Zn3CdS2Se2 in R3m, No. 160, keeping the MgZn3S2Se2 lattice
functional: GGA-PBEsol
remark: doubtful
average electronic part of the relative permittivity: 6.915
long-wavelength refractive index n∞ averaged over polarisation directions: 2.630

BaSrMgAs2 in Cmc21
functional: GGA-PBEsol
remark: doubtful
average electronic part of the relative permittivity: 9.299
isotropic average of the lattice thermal conductivity tensor at room temperature: 2.298 W/(m K)
Tr(κL)/3 at room temperature with zero isotopic mass variance: 2.311 W/(m K)
long-wavelength refractive index n∞ averaged over polarisation directions: 3.049